First-principles data

1. CaNiAuSi2 [I-4m2]: PBEsol D(E) averaged from about 0.2 eV below to about 0.2 eV above E_F 0.527 states/eV per atom, arithmetic mean of the Voigt and Reuss shear moduli 47.95 GPa, isotropic Young's modulus in the Voigt–Reuss–Hill (VRH) scheme 126.0 GPa, elastic stiffness c11 176.3 GPa, elastic stiffness c12 56.87 GPa, elastic stiffness c13 90.00 GPa
2. cubic Ti₃Te [Pm-3n]: r2SCAN D(E) averaged from about 0.2 eV below to about 0.2 eV above E_F 1.438 states/eV per atom
3. rock-salt ZrN [Fm-3m], +2.25% shear, axes [001] and [110]: HSE06 D(E) averaged from about 0.2 eV below to about 0.2 eV above E_F 0.277 states/eV per atom, average band velocity magnitude at E_F 11.83 10⁵ m/s, energy difference ΔE with respect to the unstrained lattice 1.749 meV atom⁻¹, shear stress component 2.519 GPa
4. tetragonal HfTiMnPt [P4mm]: WC D(E) averaged from about 0.2 eV below to about 0.2 eV above E_F 0.653 states/eV per atom, average band velocity magnitude at E_F 3.780 10⁵ m/s
5. SrCu2Si [P63/mmc]: OFR2 D(E) averaged from about 0.2 eV below to about 0.2 eV above E_F 0.350 states/eV per atom
6. orthorhombic VRu [Cmmm]: HISS D(E) averaged from about 0.2 eV below to about 0.2 eV above E_F 0.699 states/eV per atom, average band velocity magnitude at E_F 3.778 10⁵ m/s
7. B11 TiAu [P4/nmm], +1.12% shear, axes [110] and [001]: PBEsol D(E) averaged from about 0.2 eV below to about 0.2 eV above E_F 0.523 states/eV per atom, average band velocity magnitude at E_F 4.202 10⁵ m/s, energy difference ΔE with respect to the unstrained lattice 0.633 meV atom⁻¹, shear stress component 1.110 GPa
8. TiZrSn2Bi2 [P4mm]: HSE06 D(E) averaged from about 0.2 eV below to about 0.2 eV above E_F 0.403 states/eV per atom, arithmetic mean of the Voigt and Reuss shear moduli 58.98 GPa, isotropic Young's modulus in the Voigt–Reuss–Hill (VRH) scheme 144.8 GPa, elastic stiffness c11 154.6 GPa, elastic stiffness c12 73.43 GPa, elastic stiffness c13 41.82 GPa
9. tetragonal RbCo₂P₂ [I4/mmm], keeping the CsCo₂P₂ lattice: PBEsol D(E) averaged from about 0.2 eV below to about 0.2 eV above E_F 0.480 states/eV per atom
10. cubic LaZn₄Pd [F-43m]: r2SCAN D(E) averaged from about 0.2 eV below to about 0.2 eV above E_F 0.571 states/eV per atom, intraband plasma frequency ω_p (isotropic average) 4.440 eV, (ρλ)_avg over directions 12.39 10⁻¹⁶ Ω m²
11. rhombohedral In₃GaP₂Sb₂ [R3m], (0001) in-plane biaxial strain of +2.4%: SG4 D(E) averaged from about 0.2 eV below to about 0.2 eV above E_F 0.042 states/eV per atom, energy difference ΔE with respect to the unstrained lattice 10.78 meV atom⁻¹, mean in-plane stress (negative in compression) 2.497 GPa
12. ZrNbAl [P63/mmc]: PBEsol D(E) averaged from about 0.2 eV below to about 0.2 eV above E_F 0.449 states/eV per atom, arithmetic mean of the Voigt and Reuss shear moduli 67.96 GPa, isotropic Young's modulus in the Voigt–Reuss–Hill (VRH) scheme 175.1 GPa, elastic stiffness c11 236.5 GPa, elastic stiffness c12 119.2 GPa, elastic stiffness c13 52.52 GPa